Relaxed structures from a DFT study of the reaction O-Ta(NMe2)4* + NH2 → O-Ta(NMe2)3(NMeCH2)* + NH3 (hydrogen abstraction by a radical; following O-H* + Ta(NMe2)5 → O-Ta(NMe2)4* + HNMe2; the grafted Ta is bonded to one O of the surface) on α-cristobalite SiO2(101) with 4.9 single silanols per nm²

They can include metastable forms, forms that only their symmetry keeps from distorting, and reference structures, such as a clean host or a free molecule. Many lattices were held, and may come from another functional. Learned potentials proposed many of the starting structures, and made any amorphous part.

A slab (8 C, 39 H, 4 N, 64 O, 32 Si and 1 Ta atoms), relaxed in r2SCAN+rVV10 with the first 40 atoms held:
148
Lattice="12.8567 0 0 -2.0524 12.6918 0 0 0 27.5" pbc="T T F"
H 7.08 2.814 6
H 3.353 5.987 6
H -0.375 9.16 6
H 8.755 12.333 6
H 1.73 0.184 6.474
H 10.859 3.357 6.474
H 7.132 6.53 6.474
H 3.405 9.703 6.474
O 5.86 1.102 7.332
O 2.133 4.275 7.332
O 11.262 7.448 7.332
O 7.535 10.621 7.332
Si 6.589 2.542 7.355
Si 2.862 5.715 7.355
Si -0.866 8.888 7.355
Si 8.264 12.061 7.355
Si 2.254 0.295 7.843
O 9.267 0.518 7.773
Si 11.383 3.467 7.843
O 5.539 3.691 7.773
Si 7.656 6.64 7.843
O 1.812 6.864 7.773
Si 3.929 9.813 7.843
O 10.941 10.037 7.773
O 0 2.816 7.898
O 9.129 5.989 7.898
O 5.402 9.162 7.898
O 1.675 12.335 7.898
Si 5.232 0.017 8.345
O 2.383 1.84 8.29
Si 1.505 3.19 8.345
O 11.512 5.013 8.29
Si 10.634 6.363 8.345
O 7.785 8.186 8.29
Si 6.907 9.536 8.345
O 4.058 11.358 8.29
O 7.806 2.577 8.414
O 4.078 5.75 8.414
O 0.351 8.923 8.414
O 9.481 12.096 8.414
Si 9.107 1.721 8.848
O 10.408 2.678 8.864
Si 5.377 4.888 8.853
O 6.679 5.846 8.867
Si 1.653 8.068 8.86
O 2.956 9.02 8.865
Si 10.778 11.239 8.851
O -0.774 12.192 8.867
O 5.277 0.669 9.812
O 1.53 3.829 9.826
O 10.669 6.999 9.825
O 6.875 10.174 9.833
O 8.929 1.143 10.343
O 5.182 4.278 10.338
O 10.554 10.669 10.347
O 1.472 7.527 10.376
Si 4.592 0.403 11.241
O 0.062 2.169 11.241
O 9.171 5.353 11.225
O 1.761 11.672 11.183
Si 0.86 3.581 11.267
Si 9.977 6.759 11.255
O 5.471 8.52 11.307
Si 6.235 9.952 11.303
O 3.542 1.601 11.533
O -0.146 4.8 11.6
O 8.971 7.978 11.573
O 5.219 11.141 11.694
Si 9.388 1.368 11.878
Si 5.643 4.489 11.876
Si 1.924 7.733 11.922
Si 11.057 10.87 11.873
O 7.125 3.901 12.141
O -0.321 10.259 12.056
O 10.856 0.754 12.155
O 9.52 2.939 12.245
O 5.743 6.057 12.221
O 3.387 7.113 12.196
O 2.031 9.293 12.341
O -1.68 12.434 12.265
O 5.728 0.454 12.38
Si 12.405 1.126 12.379
O 2.018 3.582 12.4
Si 8.668 4.304 12.361
O 11.125 6.761 12.398
Si 4.949 7.45 12.413
O 7.443 9.972 12.384
Si 1.209 10.685 12.352
Si 3.332 2.686 12.715
Si -0.396 5.916 12.748
Si 8.747 9.09 12.731
O 8.324 0.612 12.817
O 4.605 3.684 12.83
O 10.028 10.074 12.842
Si 4.991 12.295 12.826
O 0.855 6.937 12.85
O 1.353 11.501 13.748
O -0.208 1.811 13.843
O 8.893 4.991 13.829
O 5.208 8.021 13.91
H 3.249 0.95 14.107
O 3.007 1.891 14.104
H 9.808 4.972 14.148
O 8.407 8.333 14.138
H 0.708 1.772 14.158
O -0.737 5.177 14.163
H 8.701 7.417 14.225
H 6.125 8.206 14.156
H -0.394 4.282 14.281
O 4.765 11.714 14.288
H 2.006 11.256 14.455
H 6.894 2.534 14.665
H 7.082 12.031 14.781
H 1.989 9.033 15.098
H 8.149 1.414 15.221
H 3.749 9.186 15.167
H 7.761 10.487 15.321
C 7.294 2.01 15.545
C 2.829 9.362 15.727
C 7.361 11.453 15.658
H 4.687 2.548 15.938
N 2.69 10.774 16.084
H 0.583 10.863 16.065
N 6.274 1.178 16.161
H 8.177 11.982 16.173
H 7.653 2.769 16.255
Ta 4.371 11.913 16.252
H 2.831 8.721 16.622
N 6.237 11.262 16.568
C 5.197 1.975 16.721
C 1.42 11.027 16.756
H 1.37 12.057 17.113
H 4.461 1.338 17.216
H 7.113 9.532 17.391
H 5.59 2.684 17.465
H 1.274 10.36 17.614
C 6.69 10.494 17.717
H 7.485 11.028 18.26
N 4.038 11.943 18.261
H 5.875 10.291 18.408
H 7.141 1.06 18.528
H 3.154 10.043 18.506
C 6.708 0.251 19.118
C 3.473 10.902 19.097
H 2.611 11.268 19.677
H 5.459 12.499 19.727
H 5.973 0.679 19.818
H 4.212 10.543 19.831

A slab (8 C, 39 H, 4 N, 64 O, 32 Si and 1 Ta atoms), relaxed in r2SCAN+rVV10 with the first 40 atoms held:
148
Lattice="12.8567 0 0 -2.0524 12.6918 0 0 0 27.5" pbc="T T F"
H 7.08 2.814 6
H 3.353 5.987 6
H -0.375 9.16 6
H 8.755 12.333 6
H 1.73 0.184 6.474
H 10.859 3.357 6.474
H 7.132 6.53 6.474
H 3.405 9.703 6.474
O 5.86 1.102 7.332
O 2.133 4.275 7.332
O 11.262 7.448 7.332
O 7.535 10.621 7.332
Si 6.589 2.542 7.355
Si 2.862 5.715 7.355
Si -0.866 8.888 7.355
Si 8.264 12.061 7.355
Si 2.254 0.295 7.843
O 9.267 0.518 7.773
Si 11.383 3.467 7.843
O 5.539 3.691 7.773
Si 7.656 6.64 7.843
O 1.812 6.864 7.773
Si 3.929 9.813 7.843
O 10.941 10.037 7.773
O 0 2.816 7.898
O 9.129 5.989 7.898
O 5.402 9.162 7.898
O 1.675 12.335 7.898
Si 5.232 0.017 8.345
O 2.383 1.84 8.29
Si 1.505 3.19 8.345
O 11.512 5.013 8.29
Si 10.634 6.363 8.345
O 7.785 8.186 8.29
Si 6.907 9.536 8.345
O 4.058 11.358 8.29
O 7.806 2.577 8.414
O 4.078 5.75 8.414
O 0.351 8.923 8.414
O 9.481 12.096 8.414
Si 9.107 1.721 8.847
O 10.407 2.679 8.864
Si 5.377 4.887 8.855
O 6.679 5.846 8.867
Si 1.652 8.069 8.863
O 2.958 9.018 8.864
Si 10.779 11.239 8.853
O -0.775 12.194 8.865
O 5.278 0.667 9.815
O 1.522 3.836 9.822
O 10.647 6.997 9.829
O 6.906 10.16 9.832
O 8.924 1.143 10.341
O 5.181 4.277 10.342
O 1.465 7.553 10.387
O 10.564 10.677 10.352
Si 4.58 0.404 11.239
O 0.017 2.207 11.235
O 1.742 11.68 11.183
Si 0.835 3.607 11.256
O 9.124 5.39 11.254
Si 9.953 6.783 11.264
O 5.458 8.532 11.312
Si 6.234 9.955 11.283
O 3.539 1.613 11.521
O -0.155 4.84 11.581
O 8.966 8.018 11.588
O 5.23 11.178 11.587
Si 9.364 1.389 11.877
Si 5.618 4.494 11.888
Si 1.903 7.771 11.938
Si 11.047 10.905 11.882
O -0.338 10.299 12.105
O 10.829 0.777 12.174
O 9.498 2.963 12.222
O 7.097 3.913 12.179
O 5.707 6.064 12.223
O 3.365 7.148 12.211
O -1.698 12.476 12.25
O 5.715 0.436 12.387
Si 12.379 1.16 12.378
O 1.992 3.594 12.388
Si 8.641 4.321 12.381
O 11.103 6.78 12.404
Si 4.93 7.466 12.422
O 2.006 9.327 12.367
O 7.414 9.997 12.392
Si 1.196 10.729 12.389
Si 3.298 2.688 12.706
Si -0.412 5.94 12.744
Si 8.732 9.133 12.742
O 8.287 0.643 12.811
O 4.572 3.686 12.836
O 10.001 10.13 12.849
Si 5.001 12.274 12.764
O 0.831 6.967 12.857
O -0.227 1.845 13.842
O 1.344 11.592 13.754
O 8.887 4.975 13.859
O 5.2 8.032 13.918
H 3.142 0.918 14.054
O 2.945 1.874 14.077
O -0.75 5.178 14.148
H 0.692 1.802 14.151
H 9.809 4.964 14.158
H 6.12 8.204 14.16
O 8.389 8.4 14.161
O 4.784 11.554 14.173
H -0.41 4.281 14.255
H 8.741 7.512 14.297
H 7.994 12.182 14.366
H 2.027 11.438 14.487
H 5.943 1.701 14.635
H 3.509 9.41 14.883
H 7.158 10.828 15.144
H 9.651 1.78 15.212
H 1.755 9.412 15.167
C 7.584 11.821 15.319
C 5.808 2.122 15.639
C 2.732 9.654 15.61
H 4.781 2.497 15.698
H 6.501 2.968 15.737
N 8.638 0.043 15.85
N 2.808 11.069 15.985
H 8.426 11.704 16.019
C 9.233 1.332 16.128
Ta 4.684 12.093 16.077
H 0.725 11.195 16.336
H 8.497 2.022 16.544
H 2.852 8.983 16.473
N 6.058 1.12 16.669
H 10.068 1.244 16.843
C 1.677 11.423 16.839
H 1.693 12.492 17.069
N 5.219 11.075 17.717
H 1.665 10.872 17.793
C 5.859 1.629 18.012
H 7.134 11.939 17.959
H 4.825 1.976 18.143
H 3.419 10.021 18.059
H 6.522 2.485 18.203
H 7.09 10.172 18.163
H 4.888 9.049 18.256
C 6.543 11.111 18.337
C 4.445 10.046 18.401
H 6.067 0.852 18.747
H 6.435 11.223 19.425
H 4.442 10.243 19.483

A slab (8 C, 39 H, 4 N, 64 O, 32 Si and 1 Ta atoms), relaxed in r2SCAN+rVV10 with the first 40 atoms held:
148
Lattice="12.8567 0 0 -2.0524 12.6918 0 0 0 27.5" pbc="T T F"
H 7.08 2.814 6
H 3.353 5.987 6
H -0.375 9.16 6
H 8.755 12.333 6
H 1.73 0.184 6.474
H 10.859 3.357 6.474
H 7.132 6.53 6.474
H 3.405 9.703 6.474
O 5.86 1.102 7.332
O 2.133 4.275 7.332
O 11.262 7.448 7.332
O 7.535 10.621 7.332
Si 6.589 2.542 7.355
Si 2.862 5.715 7.355
Si -0.866 8.888 7.355
Si 8.264 12.061 7.355
Si 2.254 0.295 7.843
O 9.267 0.518 7.773
Si 11.383 3.467 7.843
O 5.539 3.691 7.773
Si 7.656 6.64 7.843
O 1.812 6.864 7.773
Si 3.929 9.813 7.843
O 10.941 10.037 7.773
O 0 2.816 7.898
O 9.129 5.989 7.898
O 5.402 9.162 7.898
O 1.675 12.335 7.898
Si 5.232 0.017 8.345
O 2.383 1.84 8.29
Si 1.505 3.19 8.345
O 11.512 5.013 8.29
Si 10.634 6.363 8.345
O 7.785 8.186 8.29
Si 6.907 9.536 8.345
O 4.058 11.358 8.29
O 7.806 2.577 8.414
O 4.078 5.75 8.414
O 0.351 8.923 8.414
O 9.481 12.096 8.414
Si 5.379 4.894 8.847
Si 9.103 1.719 8.852
O 10.407 2.673 8.866
O 6.68 5.852 8.864
Si 1.65 8.061 8.855
O 2.952 9.019 8.867
Si 10.781 11.241 8.861
O -0.77 12.191 8.864
O 5.229 0.641 9.833
O 1.556 3.838 9.816
O 10.656 6.996 9.829
O 6.924 10.175 9.826
O 8.876 1.152 10.348
O 5.196 4.319 10.342
O 1.454 7.459 10.344
O 10.595 10.711 10.38
O 0.056 2.154 11.15
Si 0.845 3.567 11.234
O 9.15 5.364 11.242
O 5.413 8.549 11.236
Si 4.564 0.431 11.286
Si 9.976 6.76 11.268
Si 6.233 9.947 11.26
O 1.733 11.701 11.314
O -0.187 4.778 11.525
O 3.561 1.653 11.602
O 8.989 7.995 11.597
O 5.237 11.173 11.592
Si 9.371 1.368 11.875
Si 5.638 4.561 11.879
Si 1.899 7.672 11.888
Si 11.037 10.933 11.928
O 10.843 0.754 12.075
O 7.099 3.936 12.17
O 5.779 6.133 12.232
O 3.38 7.088 12.164
O 1.99 9.24 12.238
O -0.359 10.308 12.204
O 9.482 2.937 12.252
O -1.713 12.492 12.341
O 5.746 0.469 12.394
Si 12.375 1.196 12.356
O 1.971 3.586 12.395
Si 8.65 4.313 12.379
O 11.128 6.736 12.407
Si 4.924 7.494 12.372
O 7.384 9.941 12.399
Si 1.203 10.638 12.426
Si -0.406 5.85 12.719
Si 8.726 9.106 12.747
Si 5.006 12.288 12.746
O 8.332 0.589 12.848
Si 3.321 2.763 12.762
O 4.545 3.828 12.809
O 0.856 6.862 12.832
O 9.967 10.136 12.854
O -0.319 2.056 13.714
O 8.897 4.992 13.846
O 5.165 8.169 13.841
O 1.454 11.218 13.921
H -0.53 4.075 14.055
O -0.706 5.034 14.101
H 6.084 8.153 14.148
O 3.136 2.039 14.184
H 9.81 4.94 14.165
O 8.387 8.359 14.159
H 2.372 11.39 14.172
O 4.661 11.557 14.164
H 8.734 7.465 14.274
H 4.984 10.656 14.284
H 0.31 1.824 14.492
H 5.61 1.992 14.474
H 6.402 3.537 14.846
H 2.505 4.933 15.108
H -0.323 12.313 15.117
H 10.764 12.422 15.078
C 5.916 2.653 15.284
C -1.198 12.657 15.674
H 6.691 2.133 15.874
N 0.941 1.403 15.95
H 1.135 5.542 16.042
H 11.692 1.52 16.136
Ta 2.884 2.293 16.094
N 4.789 3.035 16.117
C 2.144 5.123 16.125
H 2.808 5.875 16.574
H -1.276 12.068 16.598
C -0.256 1.835 16.666
H -0.276 2.924 16.752
H 5.833 4.72 16.84
N 2.141 3.9 16.916
H 5.448 0.84 16.981
C 5.278 3.847 17.217
N 3.397 0.945 17.469
H 2.669 11.997 17.484
C 4.729 0.391 17.66
H 12.538 1.408 17.681
H 4.458 4.201 17.844
H 5.974 3.28 17.858
H 0.391 11.906 18.242
H 1.471 0.697 18.304
C 1.672 4.088 18.271
H 0.649 4.488 18.285
C 2.48 0.302 18.396
H 5.071 0.55 18.694
H 1.676 3.14 18.815
H 2.315 4.798 18.812
H 2.821 0.472 19.428

A slab (8 C, 39 H, 4 N, 64 O, 32 Si and 1 Ta atoms), relaxed in r2SCAN+rVV10 with the first 40 atoms held:
148
Lattice="12.8567 0 0 -2.0524 12.6918 0 0 0 27.5" pbc="T T F"
H 7.08 2.814 6
H 3.353 5.987 6
H -0.375 9.16 6
H 8.755 12.333 6
H 1.73 0.184 6.474
H 10.859 3.357 6.474
H 7.132 6.53 6.474
H 3.405 9.703 6.474
O 5.86 1.102 7.332
O 2.133 4.275 7.332
O 11.262 7.448 7.332
O 7.535 10.621 7.332
Si 6.589 2.542 7.355
Si 2.862 5.715 7.355
Si -0.866 8.888 7.355
Si 8.264 12.061 7.355
Si 2.254 0.294 7.843
O 9.266 0.518 7.774
Si 11.383 3.467 7.843
O 5.539 3.691 7.774
Si 7.656 6.64 7.843
O 1.812 6.864 7.774
Si 3.929 9.813 7.843
O 10.942 10.037 7.774
O 0 2.816 7.898
O 9.129 5.989 7.898
O 5.402 9.162 7.898
O 1.675 12.335 7.898
Si 5.232 0.017 8.345
O 2.383 1.84 8.29
Si 1.505 3.19 8.345
O 11.512 5.013 8.29
Si 10.634 6.363 8.345
O 7.785 8.186 8.29
Si 6.907 9.536 8.345
O 4.058 11.358 8.29
O 7.806 2.577 8.414
O 4.078 5.75 8.414
O 0.351 8.923 8.414
O 9.48 12.096 8.414
Si 9.106 1.72 8.852
O 10.408 2.677 8.865
Si 5.377 4.888 8.852
O 6.678 5.847 8.867
Si 1.652 8.069 8.862
O 2.958 9.017 8.866
Si 10.778 11.239 8.852
O -0.774 12.192 8.867
O 5.287 0.659 9.818
O 1.523 3.838 9.821
O 10.677 6.999 9.823
O 6.882 10.16 9.839
O 5.182 4.272 10.336
O 10.553 10.674 10.349
O 8.926 1.153 10.352
O 1.457 7.55 10.384
Si 4.6 0.397 11.248
O 0.043 2.179 11.228
O 9.131 5.377 11.205
Si 9.961 6.771 11.241
O 1.772 11.665 11.196
Si 0.84 3.591 11.254
O 5.44 8.545 11.334
Si 6.235 9.96 11.308
O 3.545 1.599 11.519
O 8.969 8.005 11.537
O -0.165 4.811 11.586
O 5.253 11.185 11.671
Si 9.376 1.395 11.889
Si 5.623 4.494 11.877
Si 1.897 7.75 11.935
Si 11.049 10.882 11.877
O -0.33 10.279 12.068
O 10.841 0.781 12.175
O 9.511 2.973 12.234
O 7.104 3.916 12.17
O 5.715 6.065 12.21
O 3.357 7.119 12.195
O -1.698 12.449 12.264
O 5.725 0.45 12.402
Si 12.394 1.143 12.379
O 2 3.587 12.383
Si 8.65 4.331 12.353
O 11.094 6.756 12.399
Si 4.917 7.454 12.419
O 2.008 9.302 12.382
O 7.434 9.964 12.4
Si 1.199 10.706 12.381
Si 3.306 2.682 12.696
Si -0.42 5.919 12.741
Si 8.748 9.087 12.724
O 8.309 0.665 12.844
O 4.575 3.687 12.822
O 0.824 6.945 12.85
O 10.019 10.085 12.843
Si 5.009 12.308 12.83
O -0.202 1.838 13.836
O 8.896 5.033 13.813
O 1.314 11.552 13.758
O 5.163 7.989 13.931
H 3.137 0.91 14.031
H 0.721 1.809 14.133
O 2.953 1.867 14.068
H 9.815 5.007 14.122
O -0.759 5.165 14.149
O 8.443 8.289 14.113
H 8.724 7.366 14.158
H 6.084 8.105 14.203
H -0.423 4.266 14.254
O 4.804 11.66 14.268
H 1.986 11.394 14.495
H 8.112 2.608 14.908
H 5.619 2.785 14.869
H 6.378 10.16 14.858
H 3.713 9.457 15.088
H 1.961 9.265 15.23
H 7.911 10.722 15.542
C 2.858 9.648 15.738
C 8.039 2.049 15.849
C 5.631 2.281 15.843
C 6.917 10.319 15.786
H 8.859 1.327 15.879
N 6.757 1.375 15.942
H 4.683 1.745 15.949
N 2.723 11.082 16.023
H 0.627 11.088 16.24
Ta 4.488 12.142 16.203
H 7.077 9.353 16.286
H 5.673 3.054 16.625
H 8.166 2.766 16.674
H 2.978 9.064 16.663
N 6.19 11.231 16.66
C 1.526 11.334 16.82
H 1.469 12.387 17.107
H 1.506 10.726 17.733
H 7.952 11.756 17.682
C 6.934 11.4 17.901
N 4.08 12.458 18.164
H 6.478 1.83 18.339
H 7.034 10.445 18.436
H 3.736 10.396 18.467
H 6.452 12.123 18.556
C 6.227 0.971 18.96
C 3.803 11.328 19.035
H 5.281 1.179 19.484
H 2.865 11.464 19.592
H 7.002 0.875 19.739
H 4.605 11.205 19.78

A slab (8 C, 39 H, 4 N, 64 O, 32 Si and 1 Ta atoms), relaxed in r2SCAN+rVV10 with the first 40 atoms held:
148
Lattice="12.8567 0 0 -2.0524 12.6918 0 0 0 30" pbc="T T F"
H 7.08 2.814 6
H 3.353 5.987 6
H -0.375 9.16 6
H 8.755 12.333 6
H 1.73 0.184 6.474
H 10.859 3.357 6.474
H 7.132 6.53 6.474
H 3.405 9.703 6.474
O 5.86 1.102 7.332
O 2.133 4.275 7.332
O 11.262 7.448 7.332
O 7.535 10.621 7.332
Si 6.589 2.542 7.355
Si 2.862 5.715 7.355
Si -0.866 8.888 7.355
Si 8.264 12.061 7.355
Si 2.254 0.294 7.843
O 9.266 0.518 7.774
Si 11.383 3.467 7.843
O 5.539 3.691 7.774
Si 7.656 6.64 7.843
O 1.812 6.864 7.774
Si 3.929 9.813 7.843
O 10.942 10.037 7.774
O 0 2.816 7.898
O 9.129 5.989 7.898
O 5.402 9.162 7.898
O 1.675 12.335 7.898
Si 5.232 0.017 8.345
O 2.383 1.84 8.29
Si 1.505 3.19 8.345
O 11.512 5.013 8.29
Si 10.634 6.363 8.345
O 7.785 8.186 8.29
Si 6.907 9.536 8.345
O 4.058 11.358 8.29
O 7.806 2.577 8.414
O 4.078 5.75 8.414
O 0.351 8.923 8.414
O 9.48 12.096 8.414
Si 9.106 1.72 8.852
O 10.408 2.677 8.864
Si 5.377 4.888 8.851
O 6.678 5.847 8.867
Si 1.652 8.07 8.861
O 2.959 9.018 8.866
Si 10.778 11.239 8.852
O -0.774 12.192 8.867
O 5.287 0.66 9.818
O 1.525 3.838 9.821
O 10.679 7.001 9.822
O 6.882 10.16 9.838
O 5.182 4.271 10.334
O 10.551 10.677 10.349
O 8.925 1.154 10.352
O 1.457 7.55 10.383
Si 4.602 0.399 11.249
O 0.048 2.177 11.225
O 9.131 5.379 11.202
Si 9.962 6.772 11.239
O 1.774 11.666 11.195
Si 0.842 3.59 11.254
O 5.436 8.551 11.337
Si 6.236 9.963 11.307
O 3.546 1.6 11.521
O 8.97 8.005 11.534
O -0.165 4.809 11.585
O 5.256 11.19 11.669
Si 9.377 1.398 11.888
Si 5.624 4.496 11.875
Si 1.896 7.751 11.933
Si 11.048 10.883 11.877
O -0.33 10.28 12.063
O 10.842 0.783 12.172
O 9.513 2.976 12.232
O 7.106 3.919 12.169
O 5.716 6.068 12.203
O 3.357 7.121 12.194
O -1.699 12.449 12.269
O 5.727 0.452 12.402
Si 12.394 1.145 12.377
O 2.002 3.588 12.384
Si 8.651 4.334 12.351
O 11.094 6.756 12.397
Si 4.917 7.455 12.418
O 2.006 9.303 12.381
O 7.435 9.964 12.399
Si 1.198 10.707 12.379
Si 3.309 2.684 12.698
Si -0.421 5.917 12.74
Si 8.749 9.086 12.723
O 8.311 0.67 12.845
O 4.577 3.691 12.822
O 0.823 6.944 12.847
O 10.019 10.084 12.842
Si 5.013 12.312 12.83
O -0.204 1.846 13.832
O 8.897 5.037 13.81
O 1.31 11.554 13.756
O 5.166 7.984 13.933
H 3.14 0.915 14.034
H 0.719 1.817 14.131
O 2.96 1.872 14.073
H 9.816 5.013 14.118
O -0.762 5.164 14.147
O 8.444 8.286 14.111
H 8.723 7.361 14.152
H 6.087 8.099 14.203
H -0.431 4.262 14.25
O 4.81 11.661 14.267
H 1.985 11.399 14.491
H 6.377 10.149 14.846
H 8.109 2.623 14.93
H 5.61 2.786 14.897
H 3.72 9.464 15.075
H 1.967 9.273 15.212
H 7.918 10.681 15.538
C 2.863 9.652 15.724
C 6.916 10.297 15.777
H 8.863 1.329 15.878
N 6.761 1.37 15.95
C 8.042 2.049 15.862
C 5.632 2.275 15.867
H 4.687 1.735 15.977
N 2.728 11.084 16.017
H 0.633 11.085 16.25
Ta 4.497 12.136 16.203
H 7.054 9.328 16.278
H 2.98 9.062 16.646
N 6.203 11.224 16.645
H 8.169 2.754 16.698
H 5.678 3.041 16.654
C 1.537 11.334 16.823
H 1.479 12.387 17.11
H 1.525 10.727 17.737
H 7.973 11.744 17.651
C 6.955 11.395 17.879
N 4.1 12.436 18.169
H 6.499 1.806 18.363
H 3.763 10.371 18.45
H 7.055 10.441 18.418
H 6.482 12.122 18.536
C 6.242 0.943 18.976
C 3.83 11.296 19.029
H 5.292 1.149 19.494
H 2.893 11.422 19.59
H 7.01 0.839 19.761
H 4.635 11.167 19.77

A slab (8 C, 41 H, 5 N, 64 O, 32 Si and 1 Ta atoms, net moment 1 μB), relaxed in r2SCAN+rVV10 with the first 40 atoms held:
151
Lattice="12.8567 0 0 -2.0524 12.6918 0 0 0 30" pbc="T T F"
H 7.08 2.814 6
H 3.353 5.987 6
H -0.375 9.16 6
H 8.755 12.333 6
H 1.73 0.184 6.474
H 10.859 3.357 6.474
H 7.132 6.53 6.474
H 3.405 9.703 6.474
O 5.86 1.102 7.332
O 2.133 4.275 7.332
O 11.262 7.448 7.332
O 7.535 10.621 7.332
Si 6.589 2.542 7.355
Si 2.862 5.715 7.355
Si -0.866 8.888 7.355
Si 8.264 12.061 7.355
Si 2.254 0.294 7.843
O 9.266 0.518 7.774
Si 11.383 3.467 7.843
O 5.539 3.691 7.774
Si 7.656 6.64 7.843
O 1.812 6.864 7.774
Si 3.929 9.813 7.843
O 10.942 10.037 7.774
O 0 2.816 7.898
O 9.129 5.989 7.898
O 5.402 9.162 7.898
O 1.675 12.335 7.898
Si 5.232 0.017 8.345
O 2.383 1.84 8.29
Si 1.505 3.19 8.345
O 11.512 5.013 8.29
Si 10.634 6.363 8.345
O 7.785 8.186 8.29
Si 6.907 9.536 8.345
O 4.058 11.358 8.29
O 7.806 2.577 8.414
O 4.078 5.75 8.414
O 0.351 8.923 8.414
O 9.48 12.096 8.414
Si 9.107 1.721 8.85
O 10.408 2.678 8.865
Si 5.377 4.889 8.851
O 6.679 5.847 8.868
Si 1.651 8.069 8.862
O 2.959 9.016 8.865
Si 10.778 11.239 8.853
O -0.774 12.192 8.867
O 5.289 0.657 9.82
O 1.526 3.834 9.823
O 10.675 6.998 9.823
O 6.888 10.153 9.841
O 8.923 1.153 10.35
O 5.179 4.274 10.334
O 1.449 7.553 10.383
O 10.555 10.677 10.351
Si 4.603 0.385 11.249
O 0.042 2.17 11.22
O 9.127 5.376 11.205
Si 9.96 6.768 11.242
O 1.78 11.651 11.19
Si 0.841 3.581 11.255
O 5.439 8.543 11.341
Si 6.24 9.955 11.308
O 3.547 1.586 11.526
O 8.969 8.002 11.54
O -0.165 4.799 11.588
O 5.262 11.186 11.659
Si 9.376 1.397 11.884
Si 5.619 4.495 11.876
Si 1.891 7.748 11.935
Si 11.05 10.881 11.88
O -0.328 10.28 12.073
O 10.839 0.778 12.168
O 9.512 2.974 12.231
O 7.101 3.914 12.164
O 5.713 6.065 12.214
O 3.352 7.112 12.181
O -1.701 12.447 12.275
O 5.728 0.436 12.406
Si 12.39 1.142 12.375
O 1.996 3.567 12.388
Si 8.646 4.33 12.351
O 11.092 6.747 12.399
Si 4.909 7.451 12.42
O 2.004 9.296 12.394
O 7.433 9.96 12.406
Si 1.202 10.705 12.385
Si 3.31 2.672 12.702
Si -0.422 5.909 12.742
Si 8.749 9.083 12.728
O 8.307 0.673 12.841
O 4.571 3.687 12.819
O 0.821 6.936 12.848
O 10.019 10.082 12.843
Si 5.02 12.302 12.823
O -0.214 1.848 13.83
O 8.887 5.026 13.814
O 1.321 11.563 13.752
O 5.136 7.984 13.936
H 3.124 0.894 14.022
H 0.705 1.814 14.138
O 2.979 1.858 14.08
H 9.807 5.005 14.122
O -0.761 5.155 14.15
O 8.447 8.286 14.119
H -0.437 4.25 14.246
H 8.725 7.361 14.16
H 6.053 8.093 14.219
O 4.832 11.643 14.26
H 6.271 2.657 14.409
H 2.01 11.44 14.493
H 6.343 10.076 14.925
H 8.699 2.356 15.054
H 3.686 9.493 15.174
H 5.046 1.788 15.341
H 1.929 9.362 15.318
C 6.022 2.281 15.408
H 7.889 10.469 15.694
C 2.834 9.753 15.807
N 7.038 1.365 15.881
C 6.848 10.175 15.882
C 8.346 1.975 16.021
N 2.739 11.208 15.987
H 5.913 3.144 16.083
H 0.648 11.262 16.242
Ta 4.574 12.175 16.186
H 9.073 1.248 16.389
H 6.874 9.2 16.388
H 8.307 2.823 16.721
N 6.185 11.171 16.713
H 2.932 9.228 16.769
C 1.561 11.555 16.778
H 1.52 12.633 16.953
H 7.962 11.625 17.737
H 1.55 11.048 17.752
C 6.922 11.345 17.96
N 4.116 12.6 18.126
H 6.411 1.991 18.16
H 6.955 10.405 18.528
H 3.783 10.558 18.548
H 6.486 12.116 18.591
C 6.218 1.157 18.835
C 3.823 11.524 19.059
H 5.285 1.348 19.388
H 7.033 1.125 19.602
H 2.865 11.685 19.574
H 4.605 11.471 19.831
H 8.832 1.658 20.851
N 8.417 0.726 20.979
H 7.761 0.879 21.755
